According to rev-vdW-DF2, ordered Ga0.5Al0.5BN2 (P-6m2) has a theoretical direct gap E_g,dir of 1.869 eV. According to PBEsol, Co2AgAl (Fm-3m) has a magnetic moment per atom of 0.33 μB per atom.